Calculated properties

optB88-vdW run on SnPt3S4Se4 (Cm), sheet, 1 layer (remark: doubtful) finished: VBM depth below vacuum = 6.01 eV
DFT-r2SCAN run on Mo₂RuTe₄(010) surface (P1̄), 13.9 Å thick finished: VBM depth below vacuum = 4.85 eV
DFT-HSE06 run on RbMnVBr₆(112̄0) surface (P312), 6.7 Å thick finished: VBM depth below vacuum = 7.44 eV
DFT-r2SCAN run on CaAl₂Te₄(100) surface (I422), 12.0 Å thick finished: VBM depth below vacuum = 5.88 eV
PBEsol+D3(BJ) run on γ′-GaSe (R-3m), sheet, 1 layer finished: VBM depth below vacuum = 5.70 eV; vs experimental value: GaSe (phase not stated): ionisation energy 5.4 eV
DFT (LDA) run on TiCl₂ (Fmm2), freestanding sheet, 1 monolayer finished: VBM depth below vacuum = 4.42 eV
N12-SX run on rock-salt RaO(110) surface, 22.1 Å thick finished: VBM depth below vacuum = 2.89 eV
DFT-r2SCAN run on SnGeSb₄Te₈, freestanding sheet finished: VBM depth below vacuum = 4.82 eV
HSE12s run on MgHg2SSe2 (Cmc21), (010) surface, 3.6 Å film finished: VBM depth below vacuum = 6.14 eV
DFT-PBEsol run on Ag₃Cd₂BiO₆(010) surface (C2/m), 5.1 Å thick finished: VBM depth below vacuum = 5.13 eV
DFT-HSE06 run on Ba₂CdP₂(100) surface (Cmc2₁), 8.9 Å thick finished: VBM depth below vacuum = 3.53 eV
DFT-r2SCAN run on NiS₂, point defect Pt_Ni in a sheet, substituted fraction x = 1/8 finished: VBM depth below vacuum = 5.48 eV
DFT (LDA) run on SrSnF₆(001) surface (Fm3̄m), 4.4 Å thick finished: VBM depth below vacuum = 8.94 eV
DFT-PBEsol run on KAuCl2 (C2/m), (010) surface, 14.8 Å film finished: VBM depth below vacuum = 5.98 eV
DFT-PBEsol run on BeZnS₂, (112̄0)-oriented film, t_film ≈ 7 Å, surface ∥ parent {110}_cubic, outermost S → Se finished: VBM depth below vacuum = 6.17 eV
vdW-DF2 run on SrGe₂I₆ (C2/m), freestanding sheet, 1 monolayer finished: VBM depth below vacuum = 6.47 eV
DFT-PBEsol run on AuBiO2 (P21/m), (110) surface, 9.2 Å film finished: VBM depth below vacuum = 5.56 eV
PBE0@PBE run on BiBr₃ (P2₁/c), freestanding sheet, 2 ML finished: VBM depth below vacuum = 8.02 eV
DFT-HSE06 run on Cs₂PdS₂(100) surface (Cmc2₁), 3.7 Å thick finished: VBM depth below vacuum = 3.93 eV
DFT (LDA) run on AuPS₂, neutral point defect Va_P in a sheet, supercell of 32 atoms (remark: doubtful) finished: VBM depth below vacuum = 5.62 eV
r2SCAN-L run on Tl₂GeF₆(110) surface (Fm3̄m), 12.0 Å thick finished: VBM depth below vacuum = 7.80 eV
rev-vdW-DF2 run on HgZn₄STe₄(112̄0) surface (R3m), 8.5 Å thick finished: VBM depth below vacuum = 5.42 eV
DFT-HSE06 run on MgSnBi₂(110) surface (I4̄2d), 7.1 Å thick finished: VBM depth below vacuum = 4.71 eV
r2SCAN+D3(BJ)-ATM run on KLiZnTe2 (I-4m2), (100) surface, 17.3 Å film finished: VBM depth below vacuum = 4.38 eV
r2SCAN+rVV10 run on Pb₄CdS₅(001) surface (I4/m), 11.7 Å thick finished: VBM depth below vacuum = 4.66 eV
DFT-r2SCAN run on KNaZnO2 (C2/c), (010) surface, 9.6 Å film finished: VBM depth below vacuum = 2.52 eV
DFT-PBEsol run on ScAgF₄(010) surface (P2₁/c), 10.3 Å thick finished: VBM depth below vacuum = 6.55 eV
HISS+SOC run on BaZnO₂(100) surface (Pnma), 14.9 Å thick finished: VBM depth below vacuum = 4.16 eV
DFT (LDA) run on Cd₃S₂Te(010) surface (Fdd2), 6.4 Å thick finished: VBM depth below vacuum = 5.85 eV
DFT-r2SCAN run on La₂Hf₂O₅Se₂(101) surface (I4/mmm), 8.0 Å thick finished: VBM depth below vacuum = 4.20 eV
optB88-vdW run on TiNiGe, (110) film, about 8 Å thick (on the ordered crystal's own axes) finished: VBM depth below vacuum = 3.97 eV
DFT (LDA) run on GeSiN₂O(010) surface (Cc), 8.5 Å thick finished: VBM depth below vacuum = 6.81 eV